Computed values

gas-phase protolysis SiH(N(CH3)2)3 + CH3SH → Si(N(CH3)2)3(SCH3) + H2 by ωB97X-D3(BJ) -> Si–S internuclear separation for the new bond in the first-listed product 2.14 Å, MBO(Si–S) for the new bond in the first product 1.12, Si Hirshfeld charge (first product) 0.41 e, H–H bond distance (new bond, second product) 0.76 Å, order of the new H–H bond in the second reaction product from Mayer analysis 1.00
gas-phase protolysis of Si(CH3)3(N(CH3)2) by CH3SH to Si(CH3)3(SCH3) + HN(CH3)2 by ωB97X-D3(BJ) -> Si–S internuclear separation for the new bond in the first-listed product 2.14 Å, MBO(Si–S) for the new bond in the first product 1.10, Si Hirshfeld charge (first product) 0.35 e, H–N internuclear separation for the new bond in the second-listed product 1.01 Å, Mayer's bond order for the new hydrogen-nitrogen bond in the second-listed product 0.98